thermal ALD of CuAl2 on Al-terminated θ-CuAl2(001) from [Cu(Me-amd)]2, then Al(N(CH3)2)3, then H2, doses: 10 Pa for 2 s then 100 Pa for 10 s then 100 Pa for 10 s, with 5 s purges, Me-amd: N,N'-dimethylacetamidinate by a mean-field microkinetic model on RPBE//rev-vdW-DF2 (worse than guessing on published processes) (remark: this model missed its lab check; growth from the precursor alone may be false; the precursor already loosens a ligand as it lands; the model has no sink for the precursor's carbon, so any that stays limits growth; saturation is unsure, as dense layers rebuild the surface; no growth of CuAl2, with solid C favoured; that may be false, as this functional puts deposition too far uphill) -> net Cu GPC at 100 °C 0.0058 atoms/nm²
thermal ALD of Cu on Cu(111) from [Cu(Me-amd)]2, then CH3CH2I, then H2, doses: 10 Pa for 2 s then 100 Pa for 10 s then 100 Pa for 10 s, with 5 s purges, Me-amd: N,N'-dimethylacetamidinate by a mean-field microkinetic model on r²SCAN+rVV10//rev-vdW-DF2 (worse than guessing on published processes) (remark: this model missed its lab check; the precursor already loosens a ligand as it lands; the model has no sink for the precursor's carbon, so any that stays limits growth; unlimited, CVD-like growth from an endless supply of gas, with solid C favoured) -> net Cu GPC at 400 °C 240000 atoms/nm²